DFT results

Calculations on Ba3SrGe2Se8 in Pm with r²SCAN (remark: doubtful: the cell and its end members may not have kept one structure) yield an energy of mixing from Ba2GeSe4 and Sr2GeSe4 in the P21/m structure of -2.478 meV/atom.